DFT results

Q: What does DFT-PBEsol give for MnZnAl4Te8 (C2) (-1% biaxial strain in the (001) plane)?
A: The largest spin moment on one atom is 4.078 μB, the energy relative to the unstrained cell is 1.023 meV/atom and the mean in-plane stress, positive in tension is -0.555 GPa.

Q: What does PET-MAD-S 1.6 (machine-learned potential) give for Hf3ZrO8 (P-4m2) (-1.5% biaxial strain in the (100) plane)?
A: The volume is 10.9 Å³ per atom.